Calculated properties

Task: estimate the HSE06 ΔSCF on r²SCAN+rVV10 geometries result for an N atom (in C12H34N4Zr; bonded to H, 2 C and Zr; donating an H bond to O) of reacted Zr(NEtMe)4 (turned into C12H34N4Zr (with H2 from the slab, on O)) on amorphous SiO$_{2}$ bearing 4.1 OH groups per square nanometer (coverage 0.69 per nm²) (remark: not checked against measurements; one small patch, and a learned potential made the glass; the surface is metastable, as it has a lower form; other products may be lower).
Answer: ΔBE(N 1s) vs. N bonded to 2 C and Zr in Zr(NEtMe)4(g) 2.57 eV